InGa3AlSb5 in R3m, -1% biaxial strain in the (0001) plane; revTPSS; energy relative to the unstrained cell: 2.092 meV/atom; mean in-plane stress, positive in tension: -1.070 GPa